First-principles data

| crystal | space group | method | formation energy [eV atom⁻¹] |
|---|---|---|---|
| TiV4S8 | P63/mmc | r2SCAN meta-GGA | -1.22 |
| Sr2NO6H3 | P-62m | r2SCAN meta-GGA | -1.69 |
| CoNi3Si4 | P21/m | r2SCAN meta-GGA | -0.47 |
| Sc2ZnSe4 spinel | - | r2SCAN meta-GGA | -1.64 |
| lanthanum metaborate | P21/c | r2SCAN meta-GGA | -2.98 |
| SrB4O6F2 | P-1 | r2SCAN meta-GGA | -2.96 |
| ScZnAg2F7 | Imm2 | r2SCAN meta-GGA | -2.67 |
| CsLi2O3H3 | P21/m | r2SCAN meta-GGA | -1.58 |
| calcium copper silicate | P4/ncc | r2SCAN meta-GGA | -2.81 |
| NiMgYbH4 | P213 | r2SCAN meta-GGA | -0.46 |
| Ca2V3O8 | P63 | r2SCAN+U | -2.74 |
| LiAs | P21/c | r2SCAN meta-GGA | -0.57 |